Computed values

DFT-r2SCAN predicts that copper magnesium scandium selenide (Cu3MgScSe4) (space group P-43m) has a field gradient Vzz (Cu) of 0.40 ×10²¹ V/m², a field gradient's asymmetry (Cu) of 0.00, a quadrupole coupling size (Cu) of 2.13 MHz, a highest NQR line (Cu) of 1.07 MHz, a field gradient Vzz (Mg) of 0.00 ×10²¹ V/m² and a field gradient Vzz (Sc) of 0.00 ×10²¹ V/m².

r2SCAN+rVV10 gives C16H39NaO6Si3 (space group R3) a field gradient Vzz (Na) of 0.118 ×10²¹ V/m², a field gradient's asymmetry (Na) of 0.00, a quadrupole coupling size (Na) of 0.297 MHz, a highest NQR line (Na) of 0.148 MHz, a field gradient Vzz (Si) of 5.51 ×10²¹ V/m² and a field gradient's asymmetry (Si) of 0.74.